[RPBE] Co at the coincidence boundary between Cu (111) and hexagonal wurtzite AlN (0001) terminated by Al, one solute atom per 0.72 nm², matched at 13:9 surface cells, rotated by 13.9°, AlN strained by -2.2% and -2.2% (remark: the same calculation in r2SCAN missed its lab check; an idealized interface, with no sites tried inside the AlN; the host has moments that may be an artifact; the conductor would break within itself first; includes a transfer of charge that parted faces wouldn't have): Rice-Wang change in the work of separation per solute atom (negative if embrittling) (solute on the AlN fracture surface) = 0.27 eV
[r2SCAN] amorphous In-Ga-Zn oxide (In:Ga:Zn = 1:4:1), 102 O atoms, defect-free, quenched sample 7 (remark: such values missed their lab check; a learned potential made the glass): mean size of the quadrupole coupling C_Q of ¹⁷O (over all) = 4.30 MHz, mean size of the quadrupole coupling C_Q of ¹⁷O (over the 3 bonded to 2 metals) = 5.57 MHz, mean size of the quadrupole coupling C_Q of ¹⁷O (over the 67 bonded to 3 metals) = 5.06 MHz, mean size of the quadrupole coupling C_Q of ¹⁷O (over the 32 bonded to 4 metals) = 2.59 MHz
[HSE06 + one-dimensional multiphonon theory] IGZO (InGaZnO4) [P2/m], defect pair of a vacant In site and a H interstitial defect, with its cations ordered, on the In site with 6 O neighbours at a mean 2.19 Å, net spin 2 μB at charge +2 and 1 μB at charge +1 (remark: the same atoms are lower as another defect; one vibration describes it poorly; other routes probably dominate; such values missed their lab check badly, and real capture can be far faster): direct multiphonon capture cross-section at 300 K (hole capture at charge +1) = 3.2e-23 cm², direct multiphonon capture cross-section at 450 K (hole capture at charge +1) = 5e-22 cm², direct multiphonon capture coefficient at 300 K (hole capture at charge +1) = 2.6e-16 cm³/s, activation energy of the capture cross-section near 300 K (hole capture at charge +1) = 0.20 eV
[RPBE//r²SCAN+rVV10] fluorine-passivated Si(100)-2×1 surface with one fluorine atom on each dimer atom, etch step (*Si)2(*SiF)SiF → the surface without it + SiF2(g) (SiF2 leaving, with its neighbour's F; doped with P; P in place of a subsurface Si, two bonds from the site), 1.18 nm² cell (remark: not checked against measurements; a state is metallic, and so sensitive to the k-mesh): reaction energy (to the separated products, at the best site found) = 3.09 eV
[r²SCAN on HSE06 geometries] B1 magnesium oxide, defect pair of a N atom occupying an O lattice site and a Na atom occupying a Mg lattice site, charge -1, spin 1/2, about C4v symmetry, nucleus: O with 5 Mg at 2.00 to 2.09 Å and 1 Na at 2.22 Å, 3.11 Å from the atom with the most spin, mean of 4 alike (remark: in a test radical the isotropic part was over 25% off the all-electron value): isotropic ¹⁷O hyperfine coupling a = -3.25 MHz, axial ¹⁷O hyperfine coupling b (A∥ = a + 2b) = -2.42 MHz
[LC-ωPBE-D3(BJ)/SMD//B3LYP-D4 with no outer waters and a literature proton hydration energy] deprotonation of [Hg(C3H3O4)(OH)(H2O)2] in water to give [Hg(C3H2O4)(OH)(H2O)]⁻, H2O and H⁺, ligand, in any protonation state: malonate (remark: the same calculation in ωB97M-V/SMD missed its lab check; the method's mean absolute error on like measurements is 4.1 log units): pKa at 25 °C = 3.9
[HSE06 ΔSCF on r²SCAN geometries] non-crystalline In–Ga–Zn oxide with [In]:[Ga]:[Zn] = 1:1:4, Zn atom (neighbours O at 1.95, 2.00, 2.00 and 2.13 Å; H at 1.86 Å; nearest metal Zn at 2.95 Å; 1.86 Å from the defect) at interstitial H (charge -1; as H on metal; nearest metals Zn at 1.9 Å, In at 1.9 Å, Zn at 2.2 Å, Zn at 2.5 Å and Zn at 3.2 Å) (remark: not checked against measurements; a learned potential made the glass; usually not the lowest form at this charge; includes a lasting rearrangement of the glass; without the cell's charged background, about 0.2 eV higher per unit of positive charge): core-level Zn 2p binding-energy shift (relative to its element's mean in the defect-free film) = -0.27 eV
[B3LYP-D4/C-PCM] the intermediate in the aqueous oxidation of the Si-Ge bond of SiH2(GeH3)-GeH3 (a cluster model of SiGe) by HO2⁻, 4 further explicit waters, etchant at 1 mol/L, multistep oxidation; at this point: adduct: Si-Ge distance (bond to the leaving group) = 2.409 Å, Si-O distance (new bond) = 1.878 Å, angle between the new bond and the bond to the leaving group = 86 degrees
[LAK on r²SCAN geometries] amorphous Ga-Zn oxide (Ga:Zn = 1:2), O atom (bonded to 3 Ga; 3.81 Å from the defect) at an O vacancy (charge 0; the missing O was bonded to 2 Ga and 1 Zn; nearest metals Zn at 1.5 Å, Ga at 1.9 Å, Ga at 2.4 Å, Ga at 2.9 Å and Zn at 3.2 Å) (remark: such values missed their lab check; a learned potential made the glass; includes a lasting rearrangement of the glass): quadrupole coupling C_Q of ¹⁷O = 4.12 MHz
[ωB97M-V//r²SCAN+rVV10] bulk crystalline HfF4 [C2/c], etch reaction HfF4(s) + 3 NH3(g) → HfF(NH2)3(g) + 3 HF(g) (remark: only r2SCAN+rVV10 has a lab check's verdict): overall reaction energy per atom removed = 6.30 eV
[ωB97M-V/SMD//B3LYP-D4] aqueous H2O2 + F⁻ oxidation of the Si–C bond of Si(OSiH3)2(OH)–CH3, a cluster model of low-κ OSG, 3 further explicit waters, etchant at 1 mol/L, its parts already together, multistep oxidation (remark: this method missed its lab check; the change with temperature is unreliable; probably too high, as this functional overestimates saddles with a long O-O bond): Gibbs energy barrier at 80 °C (largest rise from the reactants or any minimum reached first) = 175.0 kJ/mol, log10 of the Eyring rate per bond in s⁻¹ (80 °C, 1 mol/L of preassociated etchant) = -13.0
[PBEsol] H-terminated 4H-SiC(0001) with bilayer steps, band of the bend of CH bonded to three Si (mixed with the antisymmetric Si-C stretch of CH bonded to three Si; 4 modes per cell) at the reacting site before the step H* + H* → H2(g) (at two neighbouring atoms of a step's edge (C-H and C-H); with very narrow terraces), 2.6 nm² cell: harmonic wavenumber (intensity-weighted mean) = 916 cm-1
[ωB97X-D3(BJ)] gas-phase Al(N(CH3)2)3 + N2H4 → Al(N(CH3)2)2(NH2NH) + HN(CH3)2: Al-N distance (new bond in the first product) = 1.81 Å, Al-N Mayer bond order (new bond in the first product) = 1.36, Hirshfeld charge on the Al in the first product = 0.54 e, H-N distance (new bond in the second product) = 1.01 Å, H-N Mayer bond order (new bond in the second product) = 0.98
[DD-RSH-CAM] Al7BN8 [Cm], W interstitial defect, an ordered alloy (remark: a lower state may be missing; spin-orbit coupling matters here, and is left out; less sure for a partly filled d or f shell; a charge may not be stable; this method missed its lab check): transition level above valence band (0/-1) = 5.01 eV, transition level below conduction band (0/-1) = 0.88 eV
[r2SCAN] wurtzite GaN [P63mc], As on N's site next to Be on Ga's site, charge 0, Cs symmetry, local vibrational mode: the 2nd highest of 2, in a phonon gap: share of the mode's kinetic energy (on the defect's Be) = 0.28, share of the mode's kinetic energy (on an N 1.73 Å from the defect's Be, the highest in share of 3 such) = 0.27, share of the mode's kinetic energy (on an N 1.73 Å from the defect's Be, the 2nd highest in share of 3 such) = 0.14, share of the mode's kinetic energy (on an N 1.73 Å from the defect's Be, the 3rd highest in share of 3 such) = 0.06, angle of the motion from the c axis (for the defect's Be) = 25 degrees
[RPBE] single Nb adatom at a close-packed step on vicinal Pt(100) (remark: the same calculation in r2SCAN+rVV10 missed its lab check on metal adatoms; the adatom is metastable, as it's lower once it enters or rearranges the surface): adsorption energy at the step's foot, from the free atom (negative if bound) = -7.864 eV
[ωB97M-V/C-PCM//B3LYP-D4] aqueous Ti-O scission with F⁻ as the etching species (Ti(OH)3-OTi(OH)3 cluster for TiO2), 1 further explicit water, etchant at 1 mol/L, an alternative to the lowest path found, a path on which the metal first binds the new group (remark: this method missed its lab check; the metal has fewer neighbors than in many solids, so may react far more easily than its film; the metal may hold too few waters; with so few waters the barrier may be far off; ωB97M-V's barriers on metals are below measured ones; forms with a further bridge, which can be much lower, were left out): Gibbs energy barrier at 25 °C (largest rise from the reactants or any minimum reached first) = 66.3 kJ/mol
[a mean-field microkinetic model on r²SCAN+rVV10//rev-vdW-DF2 (worse than guessing on published processes)] thermal atomic layer deposition of Rh on Rh(211) using [RhCl(PF3)2]2 and NH3, doses: 10 Pa for 2 s then 100 Pa for 10 s, with 5 s purges (remark: this model missed its lab check; every site acts as a step edge in the model; the slab's lower magnetic state isn't used; unlimited, CVD-like growth from an endless supply of gas, with solid Rh2P favoured): net Rh growth per cycle (400 °C) = 1.5 atoms/nm²
[LDA on r²SCAN geometries] CoSn [P6/mmm], glide on (01-10) with slip vector 1/3[2-1-10], between atomic planes 1.51 Å apart (remark: not checked against measurements): unstable stacking fault energy (relaxed only along the normal) = 1454 mJ/m²
[r²SCAN+rVV10//rev-vdW-DF2] atomic H adsorbed on Al-terminated RuAl(100) precovered with 2.5 (EtCp) per nm², 1.61 nm² cell (remark: the same calculation in rev-vdW-DF2 missed its lab check on clean surfaces; the layer rearranges into a higher form than its reference, and a lower one may exist; the search may have missed a lower arrangement of the layer): formation energy (against H2(g)) = 0.35 eV
[a mean-field microkinetic model on r²SCAN+rVV10//rev-vdW-DF2 (worse than guessing on published processes)] HfN film grown by thermal ALD from sequential HfF4 and NH3 exposures, in that order, on Hf/N-terminated HfN(100), doses: 10 Pa for 2 s then 100 Pa for 10 s, with 5 s purges (remark: this model missed its lab check; the model lacks some of a nitride's states, so a lack of growth may be false; saturation is unsure, as dense layers rebuild the surface; no growth of HfN; that may be false, as this functional puts deposition too far uphill): net Hf growth per cycle (400 °C) = 0.00 atoms/nm², net N growth per cycle (400 °C) = 0.00 atoms/nm²
[r2SCAN] In-Zn-O in the amorphous phase (In:Zn at. ratio 1:5), O atom (bonded to 2 In and 1 Zn; 2.96 Å from the defect) at an O vacancy holding one H (charge -1; as H on metal; the missing O was bonded to 2 In and 2 Zn; nearest metals Zn at 1.8 Å, In at 2.3 Å, In at 2.4 Å, Zn at 2.7 Å and Zn at 3.6 Å) (remark: such values missed their lab check; a learned potential made the glass; it may ionize in a larger cell; metals trap two of the electrons, and in HSE06 such forms are almost never as stable as charge +1): quadrupole coupling C_Q of ¹⁷O = 4.89 MHz, field-gradient asymmetry η = 0.44
[PBE0-D3(BJ) on r²SCAN+rVV10 geometries] amorphous LaAlO3, one Ar atom (remark: not checked against measurements; a learned potential made the glass; in some cells one of the path's saddles is unconfirmed, so the barrier may be too low, or counted from a lower form of the glass, or a structure isn't fully relaxed): barrier to diffusion (highest point of the easiest path through the glass, relative to the lowest site, median over 5 cells) = 2.44 eV
[HSE06 on r²SCAN geometries] non-crystalline In–Ga–Zn oxide with [In]:[Ga]:[Zn] = 5:1:6, O atom (bonded to 2 In, 1 Ga and 1 Zn at 1.86 to 2.48 Å), defect-free, quenched sample 7 (remark: such values missed their lab check; a learned potential made the glass): quadrupole coupling C_Q of ¹⁷O = 3.06 MHz
[r²SCAN molecular dynamics] adsorbate-free TiN(100), one impact of a neutral 25 eV Xe atom, incident along the normal, on a line that passes 1.08 Å from N at the top and 1.12 Å from Ti 0.2 Å below the top, slab at 0 K, depths below the host's highest atom, negative above it (remark: one trajectory, not a mean): kinetic energy of the slab (at 292.7 fs) = 5.39 eV
[r²SCAN on HSE06 geometries] cubic yttria, defect pair of a N atom occupying an O lattice site and a vacant O site, charge +2, spin 1/2, about C1 symmetry, nucleus: Y with 5 O at 2.22 to 2.34 Å and 1 N at 2.39 Å, 2.39 Å from the atom with the most spin: net spin on the atom (in its Voronoi cell) = -0.003 electrons
[r²SCAN molecular dynamics] rearranged form of amorphous HfO2 with F, then modified (added HF: 5.0 per nm²), recoil ejection of HF from the surface, kick along the outward normal to the group HF as a whole, which has 1 F-Hf bond to the surface and whose F lies 2.49 Å below the highest atom, 1.19 nm² cell at 0 K, one trajectory after a recoil of 1.587 eV (remark: may be off, as the trajectory didn't conserve energy well; a learned potential made the glass): gain in potential energy (at 136.3 fs) = 0.99 eV, gain in potential energy (at 166.3 fs) = 1.05 eV
[PBE0-D3(BJ)//ωB97X-D3(BJ)] the gas-phase protolysis Rh(C2H4)2Cp + CH3C(O)OH → Rh(CH3C(O)O)(C2H4)2 + CpH (remark: the same calculation in ωB97M-V missed its lab check on transition metals' reaction enthalpies): reaction enthalpy at 298 K = 82.0 kJ/mol
[DD-PBE0 on HSE06 geometries] sapphire (aluminum oxide), defect pair of a Ca atom occupying an Al lattice site and a Mg atom occupying an Al lattice site, charge -1, spin 1/2, about C1 symmetry, nucleus: Mg with 6 O at 1.91 to 2.21 Å, part of the defect, 1.99 Å from the atom with the most spin: quadrupole coupling eQVzz/h of ²⁵Mg = 7.17 MHz, net spin on the atom (in its Voronoi cell) = -0.005 electrons
[r²SCAN+rVV10] clean Mo(110), band of the antisymmetric deformation of CH3 bonded to three Mo (mixed with the umbrella of CH3 bonded to three Mo; the lower in wavenumber of 2 such; one mode per cell) at the reacting site before the step Me* → CH2* + H* (earlier: Me is adsorbed alone), 1.1 nm² cell: share of the named motion in the band = 75 %
[r²SCAN on HSE06 geometries] monoclinic ZrO2 [P21/c], Sc on Zr's site next to Ti on Zr's site, charge 0, spin 1/2, about C1 symmetry, nucleus: Zr with 7 O at 2.04 to 2.26 Å, 2.18 Å from the atom with the most spin (remark: a lower, rearranged state exists; the isotropic part is numerically unsure by about 3 MHz; the isotropic part lacks core polarization; in a test radical the isotropic part was over 25% off the all-electron value): isotropic ⁹¹Zr hyperfine coupling a = 9.63 MHz
[r²SCAN-D4/SMD//B3LYP-D4] the aqueous cleavage of the Si-Ge bond of SiH2-Ge on an edge of a ten-atom cage cut from silicon and capped with H, as on a (100) face, with Si elsewhere (a cluster model of SiGe) by HF, 3 further explicit waters, etchant at 1 mol/L, associative path (remark: this method missed its lab check; no saddle was found, so a constrained structure stands in for it): Gibbs energy of the second transition state relative to the separated reactants (Si-Ge breaks, 25 °C) = 95.4 kJ/mol